Relaxed structures from a DFT study of interstitial Be at the In core of the 30° Shockley partial in InP (F-43m)

They can include metastable forms and reference structures, such as a clean host or a free molecule. Learned potentials proposed many of the starting structures, and made any amorphous part.

The defect in the dipole's cell (BeIn288P288, charge -2), relaxed in r2SCAN:
577
Lattice="22.3452 -20.4671 0.9988 21.172 20.4671 -0.9253 0 0 16.707" pbc="T T T"
P 13.003 9.805 -0.416
In 27.548 7.219 -0.265
P 27.514 9.774 -0.261
In 29.911 10.636 -0.343
In 15.428 10.655 -0.288
P 15.455 13.222 -0.265
P 17.892 6.393 -0.236
P 25.142 6.376 -0.204
In 20.311 7.23 -0.2
P 20.283 9.786 -0.211
In 22.696 10.631 -0.207
P 22.699 13.187 -0.162
In 17.886 14.047 -0.173
In 25.105 14.038 -0.198
P 17.96 16.606 -0.073
P 25.131 16.592 -0.11
In 20.384 17.475 -0.053
In 15.856 0.443 0.028
P 13.52 -0.482 0.135
In 28.002 -2.978 0.217
P 32.984 -3.694 0.339
In 13.549 -3.035 0.29
In 11.179 -6.569 0.484
In 32.952 -6.283 0.464
P 11.227 -4.054 0.495
P 8.74 -7.29 0.621
In 6.349 -3.004 0.742
In 35.432 -2.921 0.871
P 6.392 -0.441 0.877
In 4.059 0.473 0.997
P 42.941 -0.431 1.101
In 40.542 0.433 1.174
P 4.402 3.008 1.245
In 6.858 3.837 1.305
P 35.711 -0.401 1.391
P 6.921 6.397 1.413
In 35.921 3.862 1.527
P 9.973 -0.638 1.641
P 35.968 6.418 1.559
In 9.36 7.218 1.608
P 11.888 2.926 1.712
P 33.513 3.096 1.679
In 31.155 7.256 1.685
P 31.137 9.807 1.72
In 11.792 10.691 1.652
In 14.298 3.829 1.837
P 14.24 6.39 1.753
P 28.767 6.374 1.811
In 16.663 7.239 1.84
P 16.647 9.8 1.812
In 26.312 10.627 1.834
P 31.311 -0.423 1.943
P 19.183 2.979 1.946
P 26.436 2.971 1.938
In 28.84 3.813 1.86
P 21.523 6.38 1.895
In 23.934 7.225 1.885
P 23.903 9.782 1.878
In 19.07 10.637 1.875
P 19.088 13.196 1.918
P 26.306 13.183 1.875
In 21.503 14.049 1.934
In 26.595 0.42 2.047
In 21.595 3.824 1.958
P 21.563 16.608 2.032
In 23.975 17.473 2.003
P 24.191 -0.437 2.091
In 12.245 0.414 2.138
In 19.348 0.428 2.124
In 21.923 -16.618 2.25
P 16.95 -0.428 2.176
P 19.51 -17.476 2.297
P 22 -14.059 2.333
In 24.418 -13.207 2.337
In 21.996 -6.39 2.331
P 21.932 -3.834 2.253
P 29.242 -3.823 2.34
In 17.102 -2.981 2.292
In 24.346 -2.989 2.258
In 17.196 -13.2 2.4
P 17.201 -10.645 2.425
P 24.445 -10.647 2.365
In 19.608 -9.795 2.372
In 26.867 -9.799 2.408
P 19.585 -7.239 2.352
P 26.861 -7.238 2.374
In 14.754 -6.411 2.443
In 29.284 -6.382 2.448
P 14.711 -3.855 2.402
In 31.662 -2.927 2.377
P 31.725 -10.67 2.549
In 9.965 -3.102 2.481
In 33.563 0.647 2.541
In 12.378 -9.831 2.562
P 12.36 -7.28 2.606
P 34.16 -7.196 2.583
In 7.535 -6.438 2.717
In 36.598 -6.394 2.829
P 7.561 -3.887 2.78
In 7.824 0.43 2.811
P 36.663 -3.835 2.939
In 39.11 -3.009 3.031
P 2.967 -0.434 3.103
In 0.578 0.439 3.162
P 39.411 -0.465 3.274
P 8.131 2.933 3.375
In 37.04 0.38 3.461
P 37.1 2.965 3.591
In 10.591 3.73 3.743
P 10.581 6.318 3.717
In 34.78 7.261 3.664
In 32.38 3.982 3.801
P 32.349 6.508 3.79
In 12.997 7.223 3.824
P 13.003 9.799 3.76
In 29.931 10.644 3.82
P 30.036 2.97 3.949
P 17.883 6.383 3.942
In 27.56 7.232 3.902
P 27.527 9.788 3.909
In 15.429 10.643 3.898
P 15.455 13.206 3.931
P 15.524 2.974 3.963
P 22.819 2.972 4.05
In 17.948 3.824 4.017
In 25.222 3.822 4.02
P 25.154 6.379 3.966
In 20.303 7.227 3.977
P 20.283 9.785 3.964
In 22.697 10.637 3.969
P 22.712 13.197 4.012
In 17.88 14.043 4.013
In 25.123 14.054 3.977
In 30.129 0.392 4.07
P 17.947 16.6 4.126
P 25.189 16.615 4.063
In 20.367 17.465 4.135
P 20.589 -0.434 4.196
P 27.74 -0.446 4.178
In 15.658 0.427 4.225
In 22.985 0.42 4.172
P 23.121 -17.47 4.336
In 25.545 -16.609 4.339
In 20.721 -2.986 4.337
In 18.318 -16.623 4.407
P 25.625 -14.051 4.43
In 20.797 -13.206 4.429
P 23.209 -7.239 4.428
In 18.379 -6.394 4.444
P 18.32 -3.84 4.373
P 25.567 -3.841 4.365
In 27.988 -2.99 4.404
P 13.223 -0.437 4.358
P 18.389 -14.062 4.477
In 28.053 -13.204 4.494
P 20.813 -10.646 4.459
P 28.09 -10.64 4.508
In 16.003 -9.802 4.525
In 23.228 -9.797 4.451
P 15.978 -7.251 4.516
In 25.629 -6.397 4.452
P 32.991 -3.714 4.531
In 13.479 -2.986 4.468
P 13.604 -10.663 4.621
In 30.519 -9.785 4.619
P 30.534 -7.21 4.556
In 32.955 -6.3 4.648
In 11.117 -6.363 4.667
P 11.062 -3.773 4.688
P 8.736 -7.268 4.791
In 6.434 -2.998 4.911
In 35.454 -2.967 5.039
P 6.732 -0.439 5.003
In 4.288 0.431 5.14
P 42.901 -0.444 5.307
In 33.603 0.659 5.309
In 40.52 0.433 5.406
P 4.438 2.987 5.411
In 6.881 3.819 5.46
P 35.851 -0.473 5.561
P 6.931 6.384 5.577
In 35.963 3.896 5.7
P 35.979 6.444 5.746
In 9.364 7.213 5.776
In 11.792 10.684 5.829
P 11.84 2.887 5.916
P 33.563 3.134 5.877
P 14.228 6.367 5.935
In 31.141 7.292 5.899
P 31.131 9.835 5.908
In 14.268 3.799 6.027
In 28.813 3.833 6.016
P 28.757 6.392 5.989
In 16.653 7.224 6.02
P 16.646 9.787 5.995
In 26.311 10.622 6.006
P 19.188 2.979 6.116
P 26.418 2.973 6.116
In 21.599 3.822 6.128
P 21.526 6.378 6.067
In 23.937 7.222 6.054
P 23.903 9.778 6.051
In 19.069 10.63 6.052
P 19.094 13.189 6.095
P 26.3 13.175 6.054
In 21.508 14.046 6.109
P 31.436 -0.391 6.168
P 21.575 16.605 6.202
In 23.985 17.48 6.164
P 16.968 -0.435 6.273
P 24.155 -0.442 6.287
In 19.362 0.428 6.257
In 26.547 0.42 6.258
In 21.922 -16.612 6.435
P 21.926 -3.836 6.439
In 17.101 -2.986 6.448
In 24.338 -2.992 6.439
P 19.512 -17.475 6.486
P 22 -14.054 6.513
In 24.415 -13.196 6.517
P 24.445 -10.638 6.542
P 19.583 -7.236 6.537
In 21.995 -6.391 6.513
P 14.71 -3.858 6.53
P 29.257 -3.809 6.517
In 17.209 -13.188 6.579
P 17.205 -10.635 6.611
In 19.613 -9.791 6.554
In 26.869 -9.793 6.589
P 26.866 -7.231 6.551
In 14.759 -6.411 6.601
In 29.29 -6.372 6.625
In 31.684 -2.914 6.569
In 12.09 0.395 6.551
P 31.726 -10.676 6.725
In 12.377 -9.827 6.701
P 12.361 -7.279 6.696
P 34.159 -7.207 6.767
In 7.532 -6.456 6.902
In 9.929 -3.095 6.914
In 36.593 -6.395 7.021
P 7.532 -3.909 6.998
P 36.644 -3.839 7.145
In 39.084 -2.992 7.219
P 3.006 -0.425 7.2
In 7.683 0.449 7.234
In 0.612 0.438 7.298
P 39.316 -0.44 7.482
P 8.086 2.969 7.576
P 9.931 -0.629 7.748
In 36.926 0.45 7.685
P 37.102 3.009 7.783
In 34.76 7.282 7.845
In 10.561 3.748 7.933
P 10.572 6.33 7.897
P 13.003 9.799 7.938
In 32.364 3.903 7.981
P 32.352 6.457 7.964
In 12.994 7.224 8
In 29.912 10.638 8.01
P 15.555 2.977 8.136
P 29.993 3.009 8.116
P 17.893 6.391 8.119
P 25.141 6.377 8.146
In 27.545 7.225 8.084
P 20.285 9.783 8.142
P 27.514 9.78 8.089
In 15.429 10.645 8.077
In 22.698 10.629 8.145
P 15.459 13.21 8.115
In 30.185 0.463 8.212
P 22.806 2.969 8.23
In 17.966 3.837 8.19
In 25.209 3.821 8.199
In 20.312 7.227 8.152
P 22.701 13.185 8.191
In 17.886 14.048 8.185
In 25.108 14.035 8.154
P 25.135 16.59 8.243
P 27.788 -0.427 8.333
P 17.961 16.605 8.29
In 20.385 17.472 8.307
P 20.535 -0.431 8.382
In 15.855 0.442 8.38
In 22.939 0.415 8.361
P 23.136 -17.472 8.507
In 25.559 -16.612 8.501
P 25.575 -3.834 8.54
In 20.701 -2.983 8.514
P 13.518 -0.479 8.486
In 18.329 -16.618 8.596
P 25.63 -14.054 8.597
In 20.8 -13.203 8.611
P 20.819 -10.645 8.637
In 23.232 -9.795 8.631
P 23.215 -7.237 8.605
In 18.364 -6.388 8.623
In 25.634 -6.39 8.628
P 18.295 -3.832 8.552
In 13.548 -3.033 8.644
In 27.994 -2.972 8.574
P 18.394 -14.058 8.657
In 28.06 -13.217 8.662
P 28.091 -10.65 8.683
In 15.986 -9.795 8.703
P 15.957 -7.239 8.696
P 30.528 -7.218 8.733
P 32.98 -3.73 8.715
P 13.576 -10.63 8.799
In 30.517 -9.793 8.795
In 11.18 -6.566 8.837
In 32.948 -6.307 8.827
P 11.226 -4.051 8.848
P 8.741 -7.287 8.973
In 6.353 -3.005 9.094
In 35.419 -2.896 9.218
P 6.398 -0.442 9.234
In 4.067 0.471 9.355
P 42.951 -0.437 9.471
In 40.551 0.421 9.554
P 4.405 3.007 9.601
P 35.564 -0.372 9.67
In 6.86 3.836 9.659
P 6.921 6.396 9.768
In 35.906 3.882 9.884
P 35.966 6.434 9.914
P 9.972 -0.638 10.002
P 33.524 3.067 10.036
In 9.361 7.215 9.963
In 11.795 10.685 10.008
P 11.888 2.925 10.066
P 14.241 6.388 10.108
In 31.147 7.281 10.059
P 31.132 9.827 10.085
In 14.299 3.828 10.19
In 28.803 3.842 10.215
P 21.524 6.378 10.248
P 28.756 6.399 10.167
In 16.665 7.234 10.197
In 23.935 7.224 10.237
P 16.651 9.794 10.174
P 23.905 9.781 10.231
In 19.073 10.634 10.229
In 26.312 10.627 10.187
P 26.307 13.183 10.229
P 31.303 -0.434 10.305
P 19.183 2.977 10.299
P 26.412 2.973 10.292
In 21.594 3.822 10.311
P 19.094 13.192 10.271
In 21.508 14.045 10.289
P 24.17 -0.44 10.449
In 26.568 0.419 10.408
P 21.57 16.603 10.387
In 23.981 17.47 10.357
P 16.948 -0.427 10.53
In 12.244 0.413 10.492
In 19.346 0.428 10.478
In 21.934 -16.619 10.609
P 21.927 -3.836 10.607
In 17.102 -2.98 10.646
In 24.34 -2.99 10.612
P 19.529 -17.485 10.663
P 22.003 -14.06 10.691
In 24.42 -13.208 10.693
P 24.443 -10.648 10.721
In 19.609 -9.794 10.726
P 19.583 -7.238 10.706
P 26.854 -7.243 10.728
In 21.995 -6.391 10.686
P 29.226 -3.831 10.692
In 31.641 -2.93 10.727
In 17.196 -13.196 10.752
P 17.201 -10.641 10.778
In 26.865 -9.802 10.762
In 14.754 -6.407 10.799
In 29.276 -6.387 10.799
P 14.71 -3.851 10.757
In 9.966 -3.1 10.837
P 31.726 -10.674 10.905
In 12.377 -9.823 10.921
P 34.163 -7.206 10.941
P 12.359 -7.273 10.962
In 33.514 0.654 10.978
In 7.536 -6.437 11.07
P 7.562 -3.887 11.134
In 36.588 -6.365 11.19
In 7.829 0.428 11.17
P 36.636 -3.802 11.307
In 39.09 -3.003 11.382
P 2.975 -0.437 11.46
In 0.588 0.438 11.523
P 39.323 -0.453 11.623
In 36.918 0.38 11.736
P 8.131 2.933 11.731
P 37.099 2.96 11.925
In 34.77 7.257 12.021
In 10.59 3.73 12.096
In 32.369 3.959 12.111
P 10.583 6.318 12.073
P 13.004 9.799 12.117
P 32.345 6.491 12.15
In 12.998 7.223 12.179
In 29.927 10.654 12.184
P 15.524 2.974 12.317
P 30.008 2.991 12.283
P 17.885 6.38 12.297
P 25.149 6.381 12.323
In 20.305 7.224 12.332
In 27.553 7.239 12.262
P 20.286 9.783 12.318
P 27.524 9.794 12.268
In 22.7 10.634 12.324
In 15.427 10.652 12.251
P 15.453 13.218 12.28
In 25.125 14.052 12.332
In 30.112 0.418 12.372
P 22.813 2.971 12.407
In 17.949 3.821 12.372
In 25.213 3.825 12.378
P 22.716 13.194 12.367
In 17.882 14.044 12.361
P 25.192 16.613 12.418
P 27.731 -0.44 12.533
In 22.975 0.42 12.532
P 17.948 16.6 12.466
In 20.367 17.465 12.483
P 20.582 -0.437 12.553
In 15.657 0.427 12.581
P 23.128 -17.471 12.697
In 25.549 -16.609 12.696
P 18.318 -3.843 12.728
P 25.565 -3.84 12.719
In 20.719 -2.989 12.692
P 13.221 -0.436 12.716
In 18.312 -16.627 12.753
P 18.384 -14.066 12.828
P 25.627 -14.05 12.786
In 20.792 -13.208 12.783
In 28.054 -13.203 12.849
P 20.811 -10.648 12.813
In 23.226 -9.797 12.806
P 23.209 -7.24 12.782
In 18.377 -6.397 12.799
In 25.629 -6.395 12.806
In 13.479 -2.985 12.824
In 27.984 -2.981 12.753
P 28.09 -10.639 12.862
In 16 -9.806 12.879
P 15.976 -7.255 12.87
P 30.531 -7.211 12.907
P 32.977 -3.724 12.863
P 13.601 -10.667 12.976
In 30.518 -9.785 12.972
In 11.116 -6.361 13.024
In 32.95 -6.301 12.996
P 11.062 -3.772 13.045
P 8.734 -7.261 13.15
In 6.436 -2.999 13.265
In 35.395 -2.847 13.371
P 6.734 -0.439 13.36
In 4.292 0.431 13.496
Be 33.565 0.704 13.464
P 42.879 -0.441 13.65
In 40.493 0.435 13.722
P 35.511 -0.293 13.819
P 4.442 2.987 13.767
In 6.883 3.823 13.815
P 6.933 6.387 13.932
In 35.884 3.815 14.016
P 33.526 2.861 14.102
P 35.95 6.379 14.09
In 9.366 7.218 14.13
In 31.139 7.287 14.247
In 11.795 10.694 14.183
P 11.84 2.887 14.272
P 14.228 6.367 14.29
P 28.754 6.391 14.345
P 16.647 9.789 14.344
P 31.13 9.83 14.264
P 31.603 -0.291 14.36
In 14.269 3.799 14.381
In 28.811 3.832 14.367
P 21.525 6.378 14.424
In 16.653 7.225 14.372
In 23.935 7.223 14.412
P 23.902 9.778 14.408
In 19.07 10.631 14.404
In 26.309 10.622 14.366
P 19.094 13.19 14.445
P 26.3 13.175 14.412
P 19.188 2.977 14.473
P 26.415 2.974 14.472
In 21.599 3.822 14.488
In 21.508 14.047 14.46
In 23.984 17.481 14.515
P 16.967 -0.437 14.628
P 24.152 -0.444 14.644
In 19.36 0.427 14.614
In 26.541 0.421 14.608
P 21.574 16.606 14.552
P 19.504 -17.476 14.836
In 21.915 -16.612 14.787
P 21.925 -3.841 14.794
In 17.101 -2.988 14.802
In 24.337 -2.994 14.793
P 21.998 -14.054 14.866
In 17.178 -13.222 14.927
In 24.414 -13.193 14.87
P 24.449 -10.633 14.896
In 19.6 -9.805 14.907
In 26.874 -9.782 14.941
P 19.579 -7.247 14.891
P 26.878 -7.217 14.904
In 21.99 -6.397 14.867
P 14.71 -3.861 14.884
P 29.28 -3.775 14.862
In 31.698 -2.836 14.87
In 12.097 0.4 14.911
P 17.192 -10.662 14.962
In 14.759 -6.415 14.955
In 29.305 -6.346 14.974
P 31.729 -10.67 15.078
In 12.377 -9.832 15.056
P 12.361 -7.283 15.052
P 34.16 -7.195 15.116
In 7.529 -6.453 15.26
In 9.928 -3.098 15.271
In 36.586 -6.35 15.351
P 7.53 -3.907 15.355
P 36.626 -3.78 15.454
P 2.999 -0.423 15.548
In 39.086 -3.003 15.557
In 0.603 0.44 15.637
In 7.681 0.451 15.589
P 39.301 -0.45 15.803
In 36.912 0.412 15.913
P 8.087 2.971 15.931
P 9.93 -0.629 16.1
In 33.635 0.664 16.117
P 37.067 2.981 16.111
In 32.392 3.865 16.22
In 34.771 7.263 16.187
In 10.562 3.751 16.288
P 10.573 6.333 16.251
P 32.368 6.417 16.291
P 30.015 2.985 16.45
In 12.994 7.228 16.354
In 30.213 0.429 16.461
P 15.555 2.977 16.49
In 17.965 3.839 16.544
P 22.811 2.969 16.587
In 25.216 3.821 16.559
P 20.538 -0.432 16.737
P 27.814 -0.433 16.667
In 22.941 0.415 16.719
P 23.131 -17.471 16.858
In 18.297 -16.625 16.934
In 25.556 -16.609 16.853
P 25.63 -14.051 16.95
P 18.296 -3.836 16.905
P 25.581 -3.833 16.893
In 20.702 -2.984 16.868
P 18.381 -14.066 17.006
In 20.79 -13.209 16.96
In 28.061 -13.212 17.014
P 20.815 -10.65 16.99
P 28.094 -10.644 17.035
In 23.23 -9.797 16.983
P 15.956 -7.247 17.048
P 23.217 -7.238 16.958
In 18.362 -6.393 16.975
In 25.637 -6.391 16.98
In 15.985 -9.804 17.054
In 30.52 -9.782 17.146
P 30.535 -7.204 17.083
P 13.577 -10.647 17.15
